With r2SCAN, we obtain for C replacing Si at the coincidence heterointerface of the tetragonal polymorph of WSi₂, (110) face, and the Ta-terminated (0001) face of WC-prototype TaN (one impurity atom per 0.71 nm², near-coincidence match of 4:9 surface cells, in-plane rotation 0.2°, misfit accommodated by straining TaN 3.1% and 2.3%) (remark: not checked against measurements; an idealized interface, with no sites tried inside the TaN; the host has moments that may be an artifact; the conductor would break within itself first) a solute energy on the TaN fracture surface minus that on a substitutional site in bulk WSi₂ of -3.44 eV.